Calculated properties

Compound	System	Functional	Remark	ΔE_pass vs. O2 and H2 molecules, Fermi level at the Si0.5Ge0.5 midgap (exothermic < 0) [eV]	Reaction energy for defect + H2O → passivated defect + 1/2 H2 (negative if exothermic), Fermi level at midgap of Si0.5Ge0.5 [eV]
Si dangling bond (backed by one Ge, one O and one Si) with added OH near the interface of SiO2 on Si0.5Ge0.5(001) strained to Si	d_int = 0.7 Å (in Si0.5Ge0.5, from interface #2)	r2SCAN meta-GGA	one site in one model; the site was built around H, so may be tight; a lower structure may be missing; not checked against measurements	-4.07	-1.59